formula	space group	system	theory	⟨d_NN⟩ [angstrom]	mean Ti-site bond distance (CN = 6) [angstrom]
NbTi2VO8	Cmm2	in the unit cell of VHf2NbO8	r2SCAN meta-GGA	1.931	2.037